Sc2LiAgHf2Se8 (Imm2)
functional: HSE06
E_f: -1.55 eV atom⁻¹

ordered In0.25Ga0.75Sb (R3m), neutral In_Ga (site 6 of 6), 48-site supercell, all Δμ = 0 relative to the elemental phases
functional: r2SCAN
formation energy E_f: 0.00 eV

CrPO5 (Cc), neutral O vacancy (site 1 of 5), 28-atom cell, from the pure elements
functional: HSE06
remark: doubtful: it includes the strain energy of another functional's geometry
formation energy E_f: 2.22 eV

Mo-Ir-Al compound MoIr2Al (P4/mmm)
functional: HISS
near-Fermi-level density of states (DOS, window half-width ≈ 0.2 eV): 0.178 states/eV per atom
average band velocity magnitude at EF: 10.78 10⁵ m/s

Sc4BBrCl4 (C2/m), neutral Vac_Sc (next to 2 B, 2 Br and 2 Cl), 30-site supercell, all Δμ = 0 relative to the elemental phases
functional: PBEsol
formation energy E_f: 3.19 eV

D019 WIr3, Pd_W, 1-in-6 replacement
functional: PBEsol+DMFT
largest screened d-shell local moment in the paramagnetic phase: 0.078 μ_B
largest instantaneous d-shell magnetic moment: 0.805 μ_B

Y8InSe4 (I4/m), (101) surface, 11.3 Å film
functional: PBEsol
surface energy γ: 1.13 J m-2

scandium selenide (Sc2Se3) (P-31c), neutral Vac_Sc (site 2 of 3), 40-atom cell, Se-rich growth conditions
functional: r2SCAN
formation energy E_f: 2.48 eV